DFT results

Q: What does r2SCAN give for Pt6SnTa (#123) (ε_biax = -4.5% in the (001) plane, all other strains zero)?
A: The nearest-neighbor distance averaged over all atoms is 2.696 Å, the minimum first-shell distance around Sn is 2.696 Å and the d_max from Sn to its first coordination shell is 2.827 Å.

Q: What does r2SCAN give for C15 ScIr2 (Fd-3m)?
A: The Poisson's ratio (Hill) is 0.305, the aggregate compressional wave velocity V_P is 5.157 km/s, the v_t (polycrystal) is 2.733 km/s and the elastic-constant Debye temperature T_D is 355.8 K.

Task: estimate the PBEsol result for brannerite-type O6V2Zn ((010)-plane biaxial strain: +1.5%).
Answer: hole effective mass (harmonic mean over directions) 1.286 m0, strain-induced change in total energy 1.146 meV per atom and average in-plane stress (tensile positive) 1.288 GPa

Q: What does rev-vdW-DF2 give for BI3 (P63/m) (at 8 GPa)?
A: The Voigt–Reuss–Hill shear modulus is 25.22 GPa, the Hill-averaged Young's modulus is 64.44 GPa, the single-crystal elastic constant C11 is 97.95 GPa, the single-crystal elastic constant C12 is 29.98 GPa and the single-crystal elastic constant C13 is 26.41 GPa.

Q: What does r2SCAN give for InAl3As4 (Pc)?
A: The atomic volume is 24.1 Å3/atom.

Task: estimate the MACE-MPA-0 (machine-learned potential) result for As2VW (#26).
Answer: lowest zone-center optical phonon frequency (negative if imaginary) 85.04 cm⁻¹

Task: estimate the PBEsol result for Cu2Se4ZnZr (#39).
Answer: atomic volume 22.5 Å3/atom

Q: What does r2SCAN+SOC give for GeHf2Si2V (#65)?
A: The average DOS within approximately ±0.2 eV of the Fermi level is 0.592 states/eV per atom.